Relaxed structures from a DFT study of these cases:
- an N vacancy with added H near the interface of Si3N4 on the polar faces of GaN
- an N vacancy near the interface of Si3N4 on the polar faces of GaN

They can include metastable forms and reference structures, such as a clean host or a free molecule. Learned potentials proposed many of the starting structures, and made any amorphous part.

A periodic cell (Ga75H22N145Si50, charge +1, net moment 1 μB), relaxed in r2SCAN:
292
Lattice="11.4786 0 0 -0.4415 11.4701 0 -0.2932 -0.2245 23.9293" pbc="T T T"
H 7.242 10.303 0.018
N 10.159 1.228 0.446
N 0.032 6.626 0.545
N 9.185 4.402 0.686
N 1.683 0.43 0.84
N 6.993 1.963 0.797
N 3.841 2.711 0.84
N 0.763 3.563 0.838
N 6.133 4.979 0.766
N 2.163 8.855 0.835
N 10.536 9.633 0.786
N 4.306 11.085 0.777
N 3.054 5.773 0.865
N 8.303 7.354 0.926
N 5.261 8.075 0.895
N 7.416 10.401 1.007
Ga 8.736 2.498 1.255
Ga 9.23 10.969 1.32
Ga 6.53 0.271 1.449
Ga 0.402 1.676 1.365
Ga 5.693 3.169 1.411
Ga 10.951 4.871 1.423
Ga 4.748 6.259 1.416
Ga 1.782 7.027 1.371
Ga 10.132 7.838 1.352
Ga 0.838 10.181 1.391
Ga 3.371 0.896 1.454
Ga 2.583 4.083 1.469
Ga 7.847 5.559 1.463
Ga 3.913 9.335 1.494
Ga 6.996 8.612 1.559
N 0.349 1.741 3.343
N 8.791 2.505 3.274
N 10.961 4.832 3.344
N 10.099 7.846 3.314
N 9.213 10.937 3.3
N 6.527 0.196 3.402
N 3.466 0.946 3.405
N 5.648 3.259 3.37
N 2.562 4.002 3.413
N 7.87 5.548 3.383
N 4.806 6.315 3.387
N 1.683 7.089 3.356
N 3.899 9.363 3.414
N 0.806 10.122 3.365
N 6.995 8.612 3.464
Ga 1.674 0.447 3.991
Ga 10.084 1.234 3.995
Ga 7.006 1.996 3.959
Ga 3.894 2.732 4.026
Ga 0.794 3.509 4.004
Ga 9.206 4.267 3.987
Ga 6.094 5.029 4.018
Ga 3.014 5.808 3.987
Ga -0.06 6.601 4.021
Ga 8.344 7.335 4.019
Ga 2.111 8.861 4.027
Ga 10.522 9.646 3.979
Ga 7.45 10.427 4.007
Ga 5.22 8.083 4.055
Ga 4.336 11.156 4.054
N 6.998 1.988 5.932
N 9.208 4.277 5.943
N 10.514 9.646 5.943
N 1.673 0.453 5.968
N 10.081 1.221 5.963
N 3.889 2.741 5.979
N 0.793 3.513 5.966
N 6.101 5.033 5.961
N 3.002 5.81 5.955
N -0.082 6.584 5.971
N 8.331 7.345 5.962
N 5.211 8.098 5.99
N 2.11 8.874 5.981
N 7.445 10.417 5.962
N 4.33 11.16 5.999
Ga 6.547 0.21 6.593
Ga 3.432 0.964 6.618
Ga 0.367 1.73 6.623
Ga 8.752 2.493 6.584
Ga 5.661 3.243 6.586
Ga 2.566 4.024 6.594
Ga 10.969 4.797 6.608
Ga 7.87 5.553 6.56
Ga 4.769 6.301 6.591
Ga 1.689 7.086 6.61
Ga 10.089 7.878 6.608
Ga 6.988 8.627 6.57
Ga 3.877 9.372 6.608
Ga 0.789 10.149 6.632
Ga 9.206 10.909 6.618
N 8.747 2.499 8.542
N 5.652 3.236 8.541
N 7.861 5.564 8.501
N 4.766 6.29 8.54
N 6.973 8.634 8.515
N 6.529 0.2 8.559
N 3.425 0.965 8.578
N 0.373 1.727 8.603
N 2.567 4.019 8.557
N 10.981 4.808 8.578
N 1.681 7.09 8.563
N 10.085 7.909 8.562
N 3.866 9.361 8.55
N 0.785 10.145 8.617
N 9.205 10.907 8.59
Ga 9.186 4.303 9.123
Ga 6.105 5.02 9.143
Ga 8.31 7.359 9.113
Ga 5.209 8.085 9.122
Ga 10.071 1.23 9.197
Ga 6.98 1.982 9.181
Ga 3.885 2.747 9.204
Ga 0.827 3.511 9.222
Ga 2.993 5.803 9.19
Ga -0.093 6.632 9.201
Ga 2.113 8.862 9.229
Ga 7.425 10.403 9.177
Ga 4.301 11.143 9.168
Ga 1.689 0.44 9.285
Ga 10.517 9.661 9.319
N 8.287 7.38 11.016
N 10.048 1.257 11.147
N 9.188 4.348 11.059
N 6.11 4.984 11.101
N 2.982 5.802 11.137
N 5.202 8.051 11.058
N 7.409 10.407 11.147
N 4.26 11.099 11.11
N 6.985 1.967 11.157
N 3.886 2.749 11.164
N 0.839 3.509 11.24
N -0.128 6.678 11.154
N 2.123 8.835 11.194
N 1.701 0.421 11.281
N 10.518 9.735 11.403
Ga 10.984 4.832 11.59
Ga 6.458 0.162 11.703
Ga 8.757 2.579 11.699
Ga 7.834 5.63 11.679
Ga 4.773 6.262 11.694
Ga 6.947 8.602 11.665
Ga 3.911 9.292 11.741
Ga 0.339 1.701 11.849
Ga 5.653 3.216 11.759
Ga 1.663 7.056 11.821
Ga 3.478 0.964 11.86
Ga 2.614 4.051 11.899
Ga 9.096 11.018 11.868
Ga 9.942 7.961 11.974
Ga 0.91 10.099 12.021
H 10.127 6.068 13.037
H 3.775 1.129 13.449
H 0.191 1.543 13.397
N 6.094 -0.001 13.54
N 10.672 5.36 13.539
N 8.921 2.987 13.568
N 8.048 5.833 13.619
N 5.004 6.119 13.594
N 6.902 8.35 13.564
N 2.98 4.26 13.778
N 1.598 7.053 13.78
N 4.076 8.722 13.754
N 9.022 0.012 13.93
N 5.581 3.135 13.856
Si 8.371 7.53 13.991
N 1.551 9.793 13.977
H 6.559 3.361 14.07
Si 9.076 4.605 14.107
H 4.321 9.663 14.105
H 0.27 4.226 14.246
Si 5.476 7.626 14.195
Si 4.585 4.654 14.336
H 0.461 2.632 14.408
Si -0.003 6.872 14.352
Si 2.456 8.363 14.501
H 9.32 10.984 14.474
Si 5.577 1.324 14.563
Si 6.951 11.177 14.604
Si 8.822 1.718 14.699
N 0.513 3.515 14.955
N 7.249 1.376 15.269
Si 2.248 3.913 15.251
Si 0.9 10.615 15.256
N 1.494 0.841 15.505
N 8.567 7.941 15.734
N 10.677 10.633 15.691
N 9.177 4.372 15.77
N 4.65 0.446 15.904
N 10.124 1.86 15.878
N 3.354 2.718 15.854
N 5.733 7.641 15.904
N 6.602 10.178 15.914
N 4.712 4.81 16.071
N -0.32 6.768 16.054
Si 10.557 3.481 16.175
N 2.839 8.043 16.19
Si -0.122 0.787 16.305
Si 3.014 1.156 16.293
N 1.971 5.228 16.387
H 9.062 5.169 16.388
Si 7.09 8.596 16.396
Si 9.839 7.593 16.865
Si 4.42 7.924 16.917
N 1.331 10.059 16.898
Si 5.291 10.861 16.92
Si 4.545 3.324 16.982
H 6.434 2.053 17.058
Si 3.475 5.388 17.201
Si 0.542 5.721 17.189
Si -0.326 10.192 17.315
N 4.283 9.572 17.544
N -0.365 4.164 17.598
Si 2.542 9.169 17.608
N 5.702 2.345 17.711
H 6.832 6.024 17.808
N 2.596 1.346 17.934
N 10.345 8.899 17.934
N -0.14 0.311 18.01
N 9.413 6.426 18.043
N 4.096 6.682 18.1
N 7.138 8.752 18.12
N 6.876 0.115 18.166
N 3.504 3.993 18.191
H 2.093 0.594 18.38
N 0.635 6.72 18.602
H 8.698 2.126 18.775
Si 7.944 5.977 18.771
Si 2.685 2.725 18.944
Si 7.396 10.348 18.865
N 9.652 2.185 19.118
Si 10.071 3.858 19.062
Si 5.928 1.263 19.152
N 8.373 4.415 19.321
N 2.12 8.838 19.332
Si 10.373 0.667 19.438
Si 10.577 6.497 19.355
N 8.999 10.652 19.497
Si 10.128 9.278 19.642
Si 6.525 8.113 19.698
Si 4.3 6.263 19.831
N 4.991 -0.074 19.944
N 1.308 3.018 19.966
Si 1.626 7.258 19.961
N 3.832 2.289 20.116
N 10.94 4.961 20.058
N 5.445 4.886 20.161
N 7.517 6.844 20.221
N 2.589 5.85 20.279
N 9.912 7.749 20.3
N 4.918 7.912 20.259
N 6.656 9.74 20.296
N 6.423 2.466 20.36
Si 7.128 4.038 20.434
N 2.155 0.31 20.505
Si 1.137 4.642 20.619
N -0.013 9.875 20.592
Si 1.734 10.054 20.584
Si 3.791 0.728 20.797
Si 4.915 3.353 20.759
Si 4.798 9.725 20.795
N 11.002 0.92 21.142
Si 1.141 1.585 21.061
H -0.376 10.683 21.116
Si 8.707 7.353 21.462
H 0.176 8.223 21.524
N 0.717 7.359 21.567
N 3.155 9.867 21.668
Si 7.275 10.081 21.905
N 8.376 0.273 22.136
N 7.373 4.3 22.17
N 0.777 4.82 22.321
N 8.219 8.731 22.301
N 4.529 3.626 22.413
N 9.558 6.014 22.354
N 5.546 10.138 22.391
H 7.572 0.808 22.488
N 4.09 0.93 22.471
Si 9.81 1.248 22.511
N 1.685 2.294 22.539
N 10.128 3.024 22.517
H 5.501 6.113 22.559
Si -0.155 6.231 22.658
Si 8.976 4.387 22.84
Si 5.794 4.717 22.947
Si 0.387 3.343 23.047
Si 4.066 10.817 22.958
Si 3.438 2.397 23.05
H 1.926 8.627 23.742
H 10.174 9.393 23.694
H 7.957 7.279 23.844
H 5.005 7.904 23.805

A periodic cell (Ga75H22N145Si50, charge +2), relaxed in r2SCAN:
292
Lattice="11.4786 0 0 -0.4415 11.4701 0 -0.2932 -0.2245 23.9293" pbc="T T T"
H 7.253 10.299 0.023
N 10.159 1.231 0.449
N 0.032 6.63 0.545
N 9.183 4.405 0.689
N 1.685 0.433 0.843
N 6.994 1.966 0.799
N 3.84 2.714 0.843
N 0.761 3.567 0.841
N 6.132 4.981 0.768
N 2.166 8.858 0.837
N 10.539 9.636 0.789
N 4.304 11.09 0.781
N 3.056 5.776 0.868
N 8.305 7.356 0.931
N 5.265 8.079 0.9
N 7.419 10.402 1.013
Ga 8.736 2.501 1.258
Ga 9.232 10.971 1.323
Ga 6.532 0.273 1.449
Ga 0.404 1.679 1.365
Ga 5.693 3.171 1.413
Ga 10.95 4.875 1.425
Ga 4.75 6.263 1.419
Ga 1.784 7.031 1.37
Ga 10.134 7.842 1.354
Ga 0.841 10.184 1.39
Ga 3.372 0.9 1.457
Ga 2.583 4.086 1.47
Ga 7.846 5.562 1.465
Ga 3.917 9.337 1.496
Ga 6.999 8.614 1.564
N 0.355 1.743 3.344
N 8.797 2.507 3.277
N 10.966 4.834 3.347
N 10.105 7.848 3.319
N 9.22 10.938 3.304
N 6.534 0.197 3.405
N 3.473 0.948 3.408
N 5.654 3.262 3.373
N 2.568 4.004 3.414
N 7.876 5.551 3.388
N 4.814 6.318 3.391
N 1.69 7.091 3.358
N 3.908 9.365 3.418
N 0.813 10.124 3.367
N 7.003 8.613 3.47
Ga 1.681 0.45 3.986
Ga 10.09 1.237 3.992
Ga 7.013 1.997 3.957
Ga 3.901 2.735 4.024
Ga 0.801 3.511 4
Ga 9.211 4.269 3.987
Ga 6.102 5.031 4.02
Ga 3.022 5.81 3.982
Ga -0.053 6.603 4.02
Ga 8.351 7.336 4.019
Ga 2.119 8.863 4.023
Ga 10.53 9.648 3.977
Ga 7.456 10.428 4.008
Ga 5.229 8.085 4.057
Ga 4.344 11.158 4.053
N 7.008 1.989 5.934
N 9.216 4.278 5.949
N 10.527 9.648 5.946
N 1.685 0.455 5.967
N 10.091 1.222 5.964
N 3.902 2.743 5.979
N 0.805 3.513 5.966
N 6.115 5.035 5.969
N 3.017 5.81 5.955
N -0.07 6.584 5.977
N 8.343 7.346 5.968
N 5.226 8.099 5.998
N 2.125 8.876 5.981
N 7.455 10.415 5.968
N 4.342 11.161 6.002
Ga 6.559 0.211 6.59
Ga 3.444 0.966 6.611
Ga 0.378 1.729 6.614
Ga 8.762 2.492 6.581
Ga 5.674 3.244 6.582
Ga 2.579 4.025 6.586
Ga 10.98 4.794 6.597
Ga 7.883 5.557 6.564
Ga 4.782 6.303 6.589
Ga 1.707 7.088 6.597
Ga 10.101 7.88 6.601
Ga 7.003 8.627 6.574
Ga 3.891 9.374 6.604
Ga 0.804 10.152 6.621
Ga 9.216 10.911 6.61
N 8.76 2.497 8.545
N 5.669 3.238 8.543
N 7.879 5.573 8.517
N 4.784 6.292 8.545
N 6.997 8.629 8.532
N 6.546 0.198 8.561
N 3.442 0.967 8.576
N 0.388 1.722 8.6
N 2.584 4.02 8.555
N 10.995 4.799 8.576
N 1.705 7.091 8.556
N 10.105 7.909 8.568
N 3.886 9.36 8.553
N 0.806 10.148 8.613
N 9.218 10.908 8.589
Ga 9.198 4.298 9.115
Ga 6.119 5.019 9.137
Ga 8.336 7.363 9.122
Ga 5.228 8.086 9.122
Ga 10.086 1.23 9.19
Ga 6.992 1.98 9.178
Ga 3.902 2.748 9.197
Ga 0.848 3.501 9.205
Ga 3.012 5.802 9.18
Ga -0.066 6.62 9.157
Ga 2.132 8.865 9.216
Ga 7.44 10.404 9.177
Ga 4.317 11.146 9.16
Ga 1.709 0.443 9.276
Ga 10.538 9.673 9.293
N 10.065 1.25 11.144
N 9.202 4.343 11.063
N 6.13 4.987 11.102
N 3.002 5.803 11.137
N -0.09 6.648 11.12
N 8.343 7.385 11.063
N 5.235 8.052 11.067
N 4.274 11.1 11.105
N 6.997 1.964 11.159
N 3.903 2.754 11.164
N 0.86 3.497 11.233
N 2.139 8.837 11.189
N 7.428 10.404 11.154
N 1.724 0.425 11.278
N 10.542 9.735 11.406
Ga 11.005 4.805 11.54
Ga 6.472 0.16 11.704
Ga 8.768 2.564 11.691
Ga 7.848 5.619 11.67
Ga 4.793 6.263 11.69
Ga 6.975 8.607 11.675
Ga 3.931 9.294 11.73
Ga 3.501 0.968 11.849
Ga 0.355 1.692 11.848
Ga 5.67 3.217 11.763
Ga 1.686 7.057 11.786
Ga 2.629 4.049 11.894
Ga 10.048 7.928 11.852
Ga 9.11 11.018 11.871
Ga 0.936 10.113 12.018
H 10.098 6.007 12.992
H 0.199 1.52 13.393
N 6.085 -0.024 13.535
H 3.828 1.149 13.451
N 10.666 5.339 13.524
N 8.929 2.966 13.563
N 8.063 5.81 13.621
N 5.016 6.123 13.592
N 6.95 8.326 13.576
N 1.469 7.129 13.749
N 4.065 8.713 13.746
N 2.964 4.296 13.774
N 9.016 0.001 13.937
N 5.569 3.141 13.854
N 1.549 9.819 13.975
H 6.543 3.358 14.09
Si 9.073 4.566 14.111
Si 8.34 7.452 14.1
H 4.299 9.658 14.098
H 0.256 4.128 14.195
Si 5.477 7.63 14.196
Si 4.577 4.661 14.335
Si -0.056 6.766 14.345
Si 5.542 1.31 14.542
H 0.494 2.567 14.466
Si 2.426 8.388 14.503
H 9.311 10.976 14.487
Si 6.938 11.178 14.608
Si 8.81 1.702 14.702
N 0.51 3.484 14.954
Si 2.237 3.922 15.246
N 7.229 1.377 15.251
Si 0.885 10.623 15.261
N 1.472 0.846 15.51
N 10.663 10.625 15.696
N 3.335 2.723 15.842
N 9.176 4.365 15.77
N 8.526 7.926 15.784
N 4.628 0.445 15.897
N 10.107 1.851 15.885
N 5.715 7.646 15.902
N 6.583 10.182 15.918
N -0.372 6.799 16.02
N 4.689 4.818 16.068
Si 10.55 3.467 16.183
N 2.816 8.043 16.174
Si -0.141 0.78 16.317
Si 2.997 1.162 16.292
N 1.944 5.248 16.365
H 9.051 5.159 16.39
Si 7.053 8.609 16.424
Si 9.809 7.606 16.902
Si 4.395 7.925 16.91
N 1.316 10.057 16.895
Si 5.27 10.87 16.924
Si 4.524 3.33 16.978
H 6.414 2.06 17.057
Si 3.448 5.394 17.197
Si 0.518 5.731 17.181
Si -0.336 10.191 17.323
N 4.262 9.571 17.533
N -0.374 4.177 17.59
Si 2.526 9.173 17.615
N 5.678 2.349 17.707
H 6.824 6.026 17.812
N 2.58 1.351 17.931
N 10.326 8.905 17.946
N -0.15 0.308 18.016
N 9.403 6.421 18.053
N 4.068 6.69 18.094
N 7.116 8.759 18.134
N 6.853 0.12 18.166
N 3.473 3.998 18.179
H 2.087 0.596 18.383
N 0.615 6.736 18.581
H 8.68 2.138 18.82
Si 7.929 5.977 18.783
Si 2.67 2.726 18.945
Si 7.374 10.359 18.877
N 9.652 2.192 19.107
Si 10.063 3.864 19.068
Si 5.901 1.27 19.154
N 8.366 4.417 19.328
N 2.102 8.844 19.332
Si 10.362 0.671 19.446
Si 10.569 6.502 19.365
N 8.981 10.66 19.502
Si 6.51 8.117 19.713
Si 10.109 9.287 19.66
Si 4.286 6.265 19.83
N 4.974 -0.076 19.943
N 1.299 3.019 19.969
Si 1.612 7.262 19.955
N 3.833 2.287 20.101
N 10.94 4.967 20.054
N 5.431 4.889 20.152
N 7.504 6.847 20.228
N 2.571 5.852 20.267
N 9.895 7.753 20.304
N 4.9 7.914 20.259
N 6.641 9.745 20.305
N 6.414 2.468 20.358
Si 7.12 4.037 20.44
N 2.142 0.315 20.504
Si 1.134 4.644 20.624
N -0.027 9.88 20.601
Si 1.721 10.059 20.592
Si 3.778 0.73 20.798
Si 4.904 3.357 20.759
Si 4.782 9.729 20.803
N 10.99 0.922 21.145
Si 1.13 1.588 21.067
H -0.387 10.69 21.125
Si 8.696 7.355 21.471
H 0.166 8.225 21.517
N 0.703 7.358 21.553
N 3.14 9.87 21.673
Si 7.261 10.087 21.914
N 8.364 0.278 22.143
N 7.364 4.302 22.172
N 0.771 4.824 22.322
N 8.207 8.736 22.303
N 4.519 3.63 22.41
N 9.551 6.016 22.355
N 5.531 10.14 22.396
H 7.563 0.814 22.501
N 4.08 0.934 22.47
Si 9.8 1.251 22.519
N 1.678 2.297 22.541
N 10.121 3.027 22.519
H 5.492 6.114 22.558
Si -0.162 6.233 22.659
Si 8.97 4.388 22.844
Si 5.786 4.72 22.951
Si 4.055 10.822 22.964
Si 3.432 2.4 23.054
Si 0.38 3.346 23.05
H 1.932 8.632 23.744
H 10.178 9.397 23.697
H 7.956 7.281 23.85
H 5.01 7.907 23.809

A periodic cell (Ga75H22N145Si50, charge +1, net moment 1 μB), relaxed in r2SCAN:
292
Lattice="11.4786 0 0 -0.4415 11.4701 0 -0.2932 -0.2245 23.9293" pbc="T T T"
H 7.28 10.287 0.016
N 10.159 1.224 0.442
N 0.028 6.628 0.554
N 9.177 4.401 0.683
N 1.688 0.431 0.831
N 6.993 1.967 0.782
N 3.84 2.714 0.832
N 0.756 3.561 0.845
N 6.13 4.981 0.758
N 2.169 8.856 0.828
N 10.542 9.633 0.783
N 4.3 11.098 0.761
N 3.058 5.776 0.855
N 8.306 7.356 0.93
N 5.268 8.08 0.888
N 7.422 10.401 1.007
Ga 8.735 2.496 1.256
Ga 9.237 10.969 1.325
Ga 6.533 0.274 1.436
Ga 0.404 1.672 1.365
Ga 5.695 3.17 1.409
Ga 10.945 4.872 1.428
Ga 4.75 6.265 1.415
Ga 1.788 7.029 1.369
Ga 10.135 7.842 1.36
Ga 0.846 10.182 1.387
Ga 3.372 0.902 1.455
Ga 2.585 4.088 1.466
Ga 7.845 5.562 1.463
Ga 3.921 9.343 1.483
Ga 6.999 8.614 1.562
N 0.364 1.742 3.337
N 8.804 2.507 3.267
N 10.974 4.835 3.345
N 10.115 7.85 3.317
N 9.23 10.94 3.299
N 6.543 0.2 3.391
N 3.483 0.951 3.401
N 5.664 3.264 3.366
N 2.579 4.005 3.407
N 7.883 5.552 3.381
N 4.823 6.319 3.383
N 1.702 7.091 3.352
N 3.92 9.369 3.403
N 0.824 10.125 3.361
N 7.011 8.615 3.465
Ga 1.692 0.453 3.986
Ga 10.1 1.241 3.991
Ga 7.023 1.998 3.958
Ga 3.912 2.737 4.025
Ga 0.812 3.511 3.998
Ga 9.219 4.269 3.985
Ga 6.112 5.033 4.02
Ga 3.034 5.81 3.985
Ga -0.041 6.605 4.018
Ga 8.361 7.338 4.02
Ga 2.134 8.865 4.017
Ga 10.541 9.65 3.979
Ga 7.465 10.432 4.003
Ga 4.356 11.161 4.05
Ga 5.237 8.087 4.054
N 7.027 1.995 5.931
N 9.234 4.28 5.94
N 10.546 9.652 5.944
N 1.705 0.463 5.959
N 10.108 1.231 5.956
N 3.923 2.749 5.979
N 0.826 3.516 5.957
N 6.135 5.038 5.965
N 3.039 5.811 5.953
N -0.048 6.588 5.969
N 8.361 7.348 5.966
N 5.242 8.101 5.992
N 2.148 8.879 5.97
N 7.47 10.421 5.958
N 4.362 11.166 5.997
Ga 6.579 0.218 6.594
Ga 3.464 0.971 6.612
Ga 0.396 1.735 6.616
Ga 8.781 2.499 6.588
Ga 5.695 3.249 6.591
Ga 2.595 4.027 6.593
Ga 10.998 4.795 6.59
Ga 7.904 5.555 6.566
Ga 4.803 6.304 6.594
Ga 1.73 7.092 6.593
Ga 10.122 7.882 6.601
Ga 7.02 8.633 6.568
Ga 3.912 9.378 6.605
Ga 0.83 10.158 6.614
Ga 9.231 10.92 6.603
N 7.912 5.569 8.515
N 4.816 6.295 8.549
N 1.74 7.097 8.549
N 7.019 8.637 8.521
N 6.575 0.21 8.564
N 3.47 0.976 8.575
N 0.411 1.732 8.597
N 8.786 2.512 8.551
N 5.699 3.247 8.552
N 2.604 4.023 8.56
N 11.023 4.804 8.556
N 10.135 7.909 8.572
N 3.915 9.368 8.553
N 0.846 10.159 8.598
N 9.236 10.922 8.573
Ga 9.243 4.308 9.137
Ga -0.024 6.607 9.143
Ga 8.349 7.363 9.101
Ga 5.255 8.092 9.125
Ga 10.11 1.238 9.194
Ga 7.025 1.99 9.196
Ga 3.93 2.756 9.199
Ga 0.858 3.514 9.225
Ga 6.158 5.027 9.155
Ga 3.041 5.804 9.184
Ga 2.161 8.87 9.22
Ga 7.467 10.409 9.18
Ga 4.348 11.155 9.159
Ga 1.733 0.455 9.276
Ga 10.572 9.701 9.261
N 8.364 7.386 11.041
N 10.091 1.255 11.141
N 9.268 4.358 11.083
N 6.193 5.004 11.124
N 3.037 5.8 11.137
N -0.027 6.656 11.118
N 5.27 8.055 11.069
N 4.313 11.112 11.108
N 7.04 1.978 11.183
N 3.944 2.764 11.169
N 0.858 3.521 11.231
N 2.183 8.842 11.195
N 7.457 10.402 11.158
N 1.761 0.44 11.288
N 10.583 9.757 11.378
Ga 10.105 7.927 11.614
Ga 6.512 0.166 11.715
Ga 8.821 2.582 11.719
Ga 11.035 4.876 11.669
Ga 7.93 5.62 11.7
Ga 4.83 6.263 11.685
Ga 7.01 8.605 11.684
Ga 3.973 9.305 11.729
Ga 3.539 0.979 11.828
Ga 0.377 1.708 11.848
Ga 5.713 3.239 11.779
Ga 1.735 7.066 11.812
Ga 2.629 4.04 11.867
Ga 9.141 11.025 11.877
Ga 0.97 10.118 12.018
H 0.215 1.511 13.387
N 6.097 -0.059 13.539
H 3.98 1.199 13.498
H 9.624 8.051 13.482
N 9.042 2.986 13.58
N 8.301 5.827 13.611
N 4.998 6.108 13.596
N 6.963 8.258 13.58
N 11.046 5.145 13.689
N 5.566 3.18 13.85
N 2.907 4.231 13.766
N 1.646 7.112 13.765
N 4.139 8.737 13.756
H 0.051 4.261 13.923
N 9.014 0.02 13.952
N 1.602 9.796 13.975
H 6.524 3.413 14.129
Si 9.302 4.594 14.127
Si 8.35 7.443 14.14
H 4.415 9.683 14.077
Si 5.493 7.605 14.202
Si 4.521 4.644 14.309
Si 5.48 1.294 14.497
H 0.408 2.461 14.52
Si 2.517 8.408 14.488
H 9.308 10.992 14.494
Si 6.944 11.213 14.625
Si 8.809 1.731 14.72
Si 0.619 6.243 14.74
N 7.201 1.412 15.225
N 0.547 3.215 15.203
Si 2.168 3.724 15.199
Si 0.906 10.543 15.272
N 1.513 0.744 15.517
N 10.682 10.568 15.701
N 3.371 2.661 15.815
N 9.268 4.326 15.786
N 8.546 7.903 15.813
N 4.635 0.398 15.912
N 5.745 7.628 15.915
N 6.601 10.18 15.921
N 10.047 1.766 15.964
N 4.595 4.843 16.039
N -0.327 6.735 16.088
Si 10.611 3.364 16.228
N 1.763 5.283 16.151
N 2.85 7.991 16.171
Si -0.124 0.74 16.295
Si 3.013 1.105 16.301
H 9.125 5.099 16.424
Si 7.076 8.607 16.428
Si 9.844 7.573 16.904
Si 4.422 7.908 16.915
N 1.323 9.978 16.915
Si 5.274 10.851 16.92
H 6.329 2.117 17.035
Si 4.448 3.364 16.97
Si 3.333 5.456 17.082
Si 0.414 5.645 17.289
Si -0.325 10.158 17.332
N 4.276 9.543 17.545
Si 2.542 9.121 17.64
N 5.607 2.386 17.714
N 11.08 4.114 17.674
H 6.834 6.025 17.804
N 2.546 1.349 17.924
N -0.139 0.274 18.02
N 10.343 8.87 17.964
N 3.273 4.044 18.075
N 9.419 6.405 18.078
N 4.002 6.672 18.077
N 7.12 8.761 18.138
N 6.85 0.132 18.161
H 2.029 0.602 18.364
N 0.619 6.676 18.649
H 8.729 2.082 18.669
Si 7.932 5.965 18.783
Si 2.592 2.739 18.919
Si 7.368 10.361 18.875
Si 5.886 1.277 19.131
Si 10.037 3.827 19.12
N 9.621 2.153 19.151
N 8.345 4.396 19.326
Si 10.364 0.644 19.446
Si 10.552 6.484 19.417
N 2.099 8.814 19.354
N 8.977 10.638 19.505
Si 6.503 8.112 19.706
Si 10.107 9.27 19.662
Si 4.261 6.249 19.808
N 4.947 -0.062 19.917
N 1.249 3.007 19.98
Si 1.613 7.242 20.004
N 3.784 2.329 20.065
N 5.407 4.879 20.11
N 10.899 4.946 20.107
N 7.497 6.84 20.225
N 4.889 7.901 20.232
N 2.572 5.835 20.311
N 9.886 7.749 20.332
N 6.619 9.746 20.296
N 6.376 2.46 20.353
Si 7.099 4.017 20.43
N 2.128 0.312 20.498
Si 1.107 4.63 20.648
N -0.031 9.866 20.609
Si 1.715 10.055 20.592
Si 4.874 3.365 20.743
Si 3.758 0.763 20.762
Si 4.765 9.734 20.787
Si 1.111 1.575 21.075
H -0.395 10.672 21.137
N 10.98 0.902 21.153
Si 8.673 7.351 21.482
H 0.163 8.221 21.541
N 0.694 7.351 21.585
N 3.13 9.863 21.668
Si 7.239 10.09 21.907
N 8.35 0.274 22.142
N 7.351 4.291 22.16
N 0.757 4.819 22.343
N 8.173 8.733 22.303
N 4.071 0.946 22.437
N 4.504 3.637 22.397
N 9.532 6.015 22.37
N 5.514 10.149 22.379
H 7.551 0.812 22.502
Si 9.79 1.24 22.518
N 1.667 2.294 22.541
N 10.111 3.018 22.515
H 5.488 6.106 22.538
Si -0.177 6.228 22.681
Si 8.957 4.38 22.841
Si 5.777 4.715 22.945
Si 4.041 10.834 22.944
Si 3.422 2.403 23.046
Si 0.366 3.337 23.059
H 1.932 8.628 23.736
H 10.184 9.396 23.692
H 7.957 7.281 23.85
H 5.016 7.907 23.798
